Ni5Pd (Pmmn, no. 59)
functional: r2SCAN + spin-orbit coupling
magnetic anisotropy constant: 0.071 MJ/m³
magnetic anisotropy energy: 0.0060 meV per magnetic atom

BaCaP4O12 (P2_1/c, no. 14), absolute temperature 300 K
functional: r2SCAN meta-GGA
lattice thermal conductivity: 1.1 W/(m K)
isotopically pure lattice thermal conductivity: 1.1 W/(m K)
lattice thermal conductivity in 100 nm grains: 1.0 W/(m K)
lattice thermal diffusivity: 0.59 mm²/s
heat capacity weighted anharmonic linewidth percent of frequency: 2.4

LiPrO2 (P2_1/c, no. 14), N on the O site (N(O)), at (0.41, 0.24, 0.98), Wyckoff 4e, for the growth condition that minimizes the defect's E_f
functional: r2SCAN with HSE06 band edges
formation energy with Fermi level in mid gap: 1.42 eV

La8IrGe2 (C2/m), 193Ir Mössbauer spectrum
functional: r2SCAN meta-GGA
quadrupole splitting (Ir): 1.85 mm/s
field gradient Vzz (Ir): 10.5 ×10²¹ V/m²
field gradient's asymmetry (Ir): 0.96

AmPt6B2 (P6/mmm, no. 191)
functional: r2SCAN meta-GGA
field gradient Vzz (Pt): 18.2 ×10²¹ V/m²
field gradient's asymmetry (Pt): 0.03
field gradient Vzz (B): -0.14 ×10²¹ V/m²
field gradient's asymmetry (B): 0.05
quadrupole coupling size (B): 0.142 MHz
highest NQR line (B): 0.071 MHz

FePd5Zn4 (P4/mmm, no. 123)
functional: r2SCAN + spin-orbit coupling
orbital moments (spins along c, Fe): 0.057 μB
orbital moments (spins along a, Fe): 0.050 μB

La8RuRhPt2 (P2/m, no. 10)
functional: r2SCAN meta-GGA
field gradient Vzz (Ru): 8.09 ×10²¹ V/m²

RbNaPuS3 (P2_1/m, no. 11)
functional: r2SCAN+rVV10 shifted to the HSE06 gap
onset of direct absorption at 10 per μm: 2.15 eV

Na4PtO4 (C2/m)
functional: r2SCAN meta-GGA
electrons per atom (filled shells, Pt 5d): 7.7
band centre from the valence band top (filled shells, Pt 5d): -4.33 eV
electrons per atom (filled shells, O 2p): 5.1
band centre from the valence band top (filled shells, O 2p): -2.77 eV

Ni6Si2B (P-62m, no. 189)
functional: r2SCAN meta-GGA
lowest plasmon: 16.76 eV
width of hyperbolic range: 0.00 eV

TiV2Ru3 (P4/mmm)
functional: r2SCAN meta-GGA
net moment: 0.2 μB per atom

La2Pt2Ga (C2/c, no. 15)
functional: r2SCAN meta-GGA
field gradient Vzz (Pt): 42.5 ×10²¹ V/m²
field gradient's asymmetry (Pt): 0.21